## cleavage of the Si–C bond in Si(OH)3-CH3, a molecular model of low-k organosilicate glass, by aqueous HF, no further explicit waters, etchant at 1 mol/L, an alternative to the lowest path found, direct path with no adduct
PBE0-D3(BJ)/SMD//B3LYP-D4 results
remark: this method missed its lab check
Δ‡G at 25 °C (greatest increase from the reactants or any preceding local minimum): 163.3 kJ mol⁻¹

## ZrSiO4 [I41/amd], F on O's site next to a vacancy of O, charge -2, spin 1/2, about Cs symmetry, nucleus: Zr with 7 O at 2.23 to 2.79 Å and 1 Si at 2.52 Å, with the most spin
DD-PBE0 on HSE06 geometries results
spin-up minus spin-down electron count in the atom's Voronoi cell: 0.547 electrons

## alpha-cristobalite SiO2 (101) surface, single silanol coverage 4.9 /nm², reaction Al-O-H* + Hf(NMe2)4 → Al-O-Hf(NMe2)3* + HNMe2 (next cycle's ligand exchange; following O-H* + AlMe3 → O-AlMe2* + CH4 and then O-AlMe2* + H2O → O-AlMe(OH)* + CH4 and then O-AlMe(OH)* + H2O → O-Al(OH)2* + CH4; the grafted Al is bonded to one O and one OH of the surface), 1.63 nm² surface cell
ωB97M-V//r2SCAN+rVV10 results
remark: r2SCAN+rVV10 missed its lab check on barriers; a barrierless path may exist; a higher saddle may lie on the way; a lower path may exist; other bonds change too; the path ends above the lowest product, and the step's own rise may be far lower; the starting surface has a lower form
overall kinetic barrier for reaction and desorption (largest cumulative climb between any state and a later one): 1.63 eV

## fluorinated monoclinic HfO2(-111) surface with 18.3 F atoms per nm², recoil ejection of HfF from the surface, 22.28 eV recoil along the outward surface normal applied to HfF as a unit, bridging ligands included, 3 Hf-O, 3 Hf-F and 1 F-Hf surface bonds, Hf 2.23 Å beneath the topmost atom, 1.31 nm² supercell, T = 0 K, single MD trajectory, fragment taken as the kicked atoms with any ligands carried along, less any that detached
r2SCAN molecular dynamics results
sphere-projected magnetic moment of the leaving fragment at 103.39 fs: 0.00 Bohr magnetons
sphere-projected magnetic moment of the leaving fragment at 127.19 fs: 0.00 Bohr magnetons
sphere-projected magnetic moment of the leaving fragment at 151.1 fs: 0.00 Bohr magnetons
sphere-projected magnetic moment of the leaving fragment at 179.19 fs: 0.00 Bohr magnetons
sphere-projected magnetic moment of the leaving fragment at 206.18 fs: 0.00 Bohr magnetons
sphere-projected magnetic moment of the leaving fragment at 233.1 fs: 0.00 Bohr magnetons

## TiN [Fm-3m], Cd migration by the vacancy mechanism, on Ti's site, paired with a vacancy of Ti, rich limits set by the pure elements or spontaneous vacancies, ignoring other compounds
RPBE on r2SCAN geometries results
remark: the same calculation in r2SCAN missed its lab check; diffusion in real samples may be far faster
activation energy of diffusion with equilibrium vacancies, Ti-rich: 4.93 eV
activation energy of diffusion with equilibrium vacancies, N-rich: 3.16 eV

## abstraction Pt(CH3)2(CO)2(g) + Cl(g) → Pt(CH2)(CH3)(CO)2(g) + HCl(g)
transition-state theory with Eckart tunneling on ωB97M-V//ωB97X-D3(BJ) results
remark: not checked against measurements; overstated, as the saddle lies below the reactants
log10 k at 100 °C (high-pressure limit, k in cm³ molecule⁻¹ s⁻¹): -9.5
log10 k at 200 °C (high-pressure limit, k in cm³ molecule⁻¹ s⁻¹): -9.6
log10 k at 300 °C (high-pressure limit, k in cm³ molecule⁻¹ s⁻¹): -9.8
log10 k at 400 °C (high-pressure limit, k in cm³ molecule⁻¹ s⁻¹): -10.0

## diffusion of the pair of substitutional Nb and a vacancy on Al sites along the Σ5 (210)[001] symmetric tilt grain boundary in L12 Al3Sc
r2SCAN results
remark: not checked against measurements
migration energy along [001]: 1.05 eV
migration energy along [1-20]: 1.61 eV
migration barrier along the easiest direction, referenced to bulk: -0.30 eV
migration barrier in the easiest direction minus the bulk's, plus the segregation energy: -1.61 eV

## hydroxylated wurtzite ZnO(0001), with 5.6 bridging OH per nm², N atom (bonded to 2 C and Si, and to Zn of the surface; one of 2 alike) of intact adsorbed SiMe2(NMe2)2, coverage 0.92 per nm²
r2SCAN ΔSCF on r2SCAN+rVV10 geometries results
remark: not checked against measurements; the slab has an unscreened polarization field; a bond of the surface opens
N 1s BE shift referenced to N attached to 2 C and one Si in BDMADMS vapor: -1.35 eV
N 1s BE shift (initial-state only, vs. N bound to 2 C and Si in (Me2N)2SiMe2 gas): 0.20 eV
final-state (FS) component of the N 1s core-electron binding energy shift from N coordinated by 2 C and one Si in gas-phase bis(dimethylamino)dimethylsilane (BDMADMS): -1.55 eV